| Compound | System | Method | Remark | Result |
|---|---|---|---|---|
| a-SiO₂ surface (4.1 OH·nm⁻²) after conversion of Mo(CO)₆ to Mo(CO)₅* with CO evolution | reaction Mo(CO)5* + H2 → Mo(CO)5(H2) (which leaves the surface), 1.45 nm² supercell | optB88-vdW//r2SCAN+rVV10 | not checked against measurements; one patch of a glass that a learned potential made; the slab has a lower form | ΔE‡ (from the adsorbed state) 0.45 eV; TS energy relative to separated reactants 0.36 eV; reaction energy with the products still adsorbed, referenced to the separated reactants 0.09 eV; overall reaction energy, separated reactants to separated products 1.06 eV; product desorption energy 0.97 eV |
| Si(111), with one H on each top Si atom | etch step (*Si)GeHF2 → *SiF + GeHF(g) (GeHF leaving), 1.15 nm² cell | RPBE//r2SCAN+rVV10 | r2SCAN+rVV10 missed its lab check on barriers | activation energy 1.22 eV |